First-principles data

formula	symmetry	functional	result
TiRuAl₂	Fm3̄m	PBEsol	formation energy per atom -0.45 eV atom⁻¹
TiV2	Cmmm	RPA@r2SCAN	formation energy per atom 0.06 eV atom⁻¹
Al₂GaB₂P₅	Cm	AM05	ΔH_mix relative to Al₃B₂P₅ (Imm2) and Ga₃B₂P₅ (Imm2) -1.142 meV/atom
HfSi	F-43m	SevenNet-l3i5 (machine-learned potential)	energy per atom referenced to the Cmcm structure 1470 meV/atom